First-principles data

r2SCAN gives an O atom (bonded to 3 In; 3.83 Å from the defect) (the higher in shift of 2 such) at an O vacancy (charge +2; the missing O was bonded to 3 In; nearest metals In at 2.4 Å, In at 2.6 Å, In at 2.8 Å, In at 3.8 Å and In at 3.9 Å) in amorphous In2O3 (remark: not checked against measurements; a learned potential made the glass; without the cell's charged background, about 0.2 eV higher per unit of positive charge; with the core hole its sign may differ) an initial-state O 1s binding-energy shift (relative to its element's mean in the defect-free film) of -0.01 eV and an initial-state O 1s binding-energy shift (relative to the same atom without the defect) of 0.00 eV.

r2SCAN gives an O atom (bonded to 2 In and 2 Zn; 3.89 Å from the defect) at interstitial H (charge +1; as a hydroxyl; nearest metals Zn at 2.2 Å, In at 2.5 Å, In at 2.6 Å, Ga at 2.6 Å and In at 2.7 Å) in amorphous InGaZnO4 (a-InGaZnO4) (remark: not checked against measurements; a learned potential made the glass; without the cell's charged background, about 0.2 eV higher per unit of positive charge; with the core hole its sign may differ) an initial-state O 1s binding-energy shift (relative to its element's mean in the defect-free film) of 0.10 eV and an initial-state O 1s binding-energy shift (relative to the same atom without the defect) of 0.01 eV.

r2SCAN predicts that an O atom (neighbours In at 2.06 Å (which has 5 O), In at 2.09 Å (5 O), In at 2.15 Å (5 O)) in amorphous mixed oxide of indium, gallium and zinc in the atomic proportions 3:1:1 (defect-free, quenched sample 1) (remark: not checked against measurements; a learned potential made the glass) has an initial-state O 1s binding-energy shift (relative to its element's mean in the defect-free film) of -0.03 eV.

r2SCAN gives an O atom (bonded to 4 Zn; 3.66 Å from the defect) at interstitial H (charge +1; as a hydroxyl; nearest metals Zn at 2.3 Å, Zn at 2.4 Å, Zn at 2.5 Å, Zn at 2.6 Å and In at 2.7 Å) in amorphous mixed oxide of indium, gallium and zinc in the atomic proportions 1:1:4 (remark: not checked against measurements; a learned potential made the glass; without the cell's charged background, about 0.2 eV higher per unit of positive charge; with the core hole its sign may differ) an initial-state O 1s binding-energy shift (relative to its element's mean in the defect-free film) of 0.03 eV and an initial-state O 1s binding-energy shift (relative to the same atom without the defect) of 0.00 eV.

r2SCAN predicts that an O atom (bonded to 4 In; 2.68 Å from the defect) at interstitial H (charge -1; as H on metal; nearest metals Ga at 1.6 Å, In at 1.8 Å, Ga at 3.3 Å, In at 3.3 Å and In at 3.5 Å) in amorphous indium gallium oxide with an atomic In:Ga ratio of 1:1 (remark: not checked against measurements; a learned potential made the glass; usually not the lowest form at this charge; includes a lasting rearrangement of the glass; without the cell's charged background, about 0.2 eV higher per unit of positive charge; with the core hole its sign may differ) has an initial-state O 1s binding-energy shift (relative to its element's mean in the defect-free film) of -0.20 eV and an initial-state O 1s binding-energy shift (relative to the same atom without the defect) of -0.41 eV.

r2SCAN gives an O atom (bonded to 1 In, 1 Ga and 1 Zn; 3.87 Å from the defect) at interstitial H (charge -1; as H on metal; nearest metals In at 1.8 Å, Zn at 2.0 Å, In at 2.8 Å, Ga at 2.9 Å and Zn at 3.2 Å) in amorphous In-Ga-Zn oxide (In:Ga:Zn = 1:3:2) (remark: not checked against measurements; a learned potential made the glass; usually not the lowest form at this charge; without the cell's charged background, about 0.2 eV higher per unit of positive charge; with the core hole its sign may differ) an initial-state O 1s binding-energy shift (relative to its element's mean in the defect-free film) of -0.04 eV and an initial-state O 1s binding-energy shift (relative to the same atom without the defect) of 0.02 eV.

r2SCAN gives an O atom (neighbours Ga at 1.87 Å (which has 4 O), In at 2.11 Å (5 O), In at 2.22 Å (6 O), In at 2.58 Å (4 O); 2.07 Å from the defect) at an O vacancy (charge 0; the missing O was bonded to 3 In and 1 Ga; nearest metals In at 1.3 Å, Ga at 2.0 Å, In at 2.4 Å, In at 2.5 Å and Zn at 3.1 Å) in amorphous mixed oxide of indium, gallium and zinc in the atomic proportions 1:2:1 (remark: not checked against measurements; a learned potential made the glass; with the core hole its sign may differ) an initial-state O 1s binding-energy shift (relative to its element's mean in the defect-free film) of 0.47 eV and an initial-state O 1s binding-energy shift (relative to the same atom without the defect) of 0.96 eV.

r2SCAN predicts that an O atom (bonded to 2 In and 1 Zn; 3.00 Å from the defect) at an O vacancy holding two H (charge 0; as two H on metals; the missing O was bonded to 2 In and 2 Zn; nearest metals In at 2.2 Å, In at 2.2 Å, Zn at 2.6 Å, Zn at 3.1 Å and In at 3.7 Å) in amorphous In-Ga-Zn oxide (In:Ga:Zn = 2:1:2) (remark: not checked against measurements; a learned potential made the glass; with the core hole its sign may differ) has an initial-state O 1s binding-energy shift (relative to its element's mean in the defect-free film) of -0.64 eV and an initial-state O 1s binding-energy shift (relative to the same atom without the defect) of -0.09 eV.

r2SCAN predicts that an O atom (bonded to 3 In and 1 Ga; 3.98 Å from the defect) at interstitial H (charge +1; as a hydroxyl; nearest metals In at 2.7 Å, In at 2.8 Å, In at 2.9 Å, In at 3.0 Å and In at 3.1 Å) in amorphous mixed oxide of indium, gallium and zinc in the atomic proportions 4:1:1 (remark: not checked against measurements; a learned potential made the glass; includes a lasting rearrangement of the glass; without the cell's charged background, about 0.2 eV higher per unit of positive charge; with the core hole its sign may differ) has an initial-state O 1s binding-energy shift (relative to its element's mean in the defect-free film) of 0.29 eV and an initial-state O 1s binding-energy shift (relative to the same atom without the defect) of 0.08 eV.

r2SCAN predicts that an O atom (bonded to 2 In and 1 Zn; to 2 In and 2 Zn without the defect; 3.53 Å from the defect) at interstitial H (charge -1; as H on metal; nearest metals Zn at 1.6 Å, In at 2.3 Å, In at 2.5 Å, Zn at 2.8 Å and In at 3.1 Å) in amorphous indium zinc oxide with an atomic In:Zn ratio of 1:2 (remark: not checked against measurements; a learned potential made the glass; the structure isn't a minimum in HSE06; usually not the lowest form at this charge; includes a lasting rearrangement of the glass; without the cell's charged background, about 0.2 eV higher per unit of positive charge; with the core hole its sign may differ) has an initial-state O 1s binding-energy shift (relative to its element's mean in the defect-free film) of -0.18 eV and an initial-state O 1s binding-energy shift (relative to the same atom without the defect) of -0.20 eV.

r2SCAN predicts that an O atom (bonded to 1 In and 2 Ga; 2.74 Å from the defect) at interstitial H (charge -1; as a hydroxyl; nearest metals In at 2.6 Å, Ga at 2.8 Å, Ga at 2.8 Å, In at 2.9 Å and Ga at 3.0 Å) in amorphous indium gallium oxide with an atomic In:Ga ratio of 3:1 (remark: not checked against measurements; a learned potential made the glass; it may ionize in a larger cell; metals trap two of the electrons, and in HSE06 such forms are almost never as stable as charge +1; without the cell's charged background, about 0.2 eV higher per unit of positive charge; with the core hole its sign may differ) has an initial-state O 1s binding-energy shift (relative to its element's mean in the defect-free film) of 0.39 eV and an initial-state O 1s binding-energy shift (relative to the same atom without the defect) of -0.03 eV.

PBEsol on HSE06 geometries gives the model's only O atom bonded to two Hf in the amorphous HfO2 in a stack of a-HfO2 on a-InGaZn4O7 (remark: atoms' shifts narrowly missed their lab check; one small model of the interface; includes this model's interface dipole) an initial-state O 1s binding-energy shift (relative to the mean line inside the amorphous InGaZn4O7) of -1.49 eV.